First-principles data

- YGaGe (I4<sub>1</sub>md): DFT (r2SCAN) resistivity × MFP, worst axis 36.9 ×10⁻¹⁶ Ω m²
- Ba6AsSe2I3 (C2/m): r2SCAN+rVV10 resistivity × MFP, worst axis 37.8 ×10⁻¹⁶ Ω m²
- Y<sub>2</sub>Zn<sub>3</sub>In<sub>3</sub> (Pmmm): DFT (r2SCAN) resistivity × MFP, worst axis 16.8 ×10⁻¹⁶ Ω m²
- ZrMoB<sub>3</sub> (Cmcm): DFT (r2SCAN) resistivity × MFP, worst axis 18.9 ×10⁻¹⁶ Ω m²
- Ta<sub>3</sub>V (Cmcm): DFT (r2SCAN) resistivity × MFP, worst axis 11.9 ×10⁻¹⁶ Ω m²
- Ti<sub>2</sub>Mn (Cmcm): DFT (r2SCAN) resistivity × MFP, worst axis 43.1 ×10⁻¹⁶ Ω m²
- Ni12Sn3Sb (P4/mmm): DFT (r2SCAN) resistivity × MFP, worst axis 47.5 ×10⁻¹⁶ Ω m²
- monoclinic Ba3IrCl2 (No. 12): r2SCAN+rVV10 resistivity × MFP, worst axis 76.3 ×10⁻¹⁶ Ω m²